Calculations on tetragonal La$_{2}$Rh$_{4}$GaSn$_{3}$ [P$\bar{4}$m2] with r2SCAN meta-GGA yield a volume of 21.2 Å³ per atom. With r2SCAN meta-GGA, we obtain for Sc3Rh2Ag [P4/mmm] a volume of 17.7 Å³ per atom.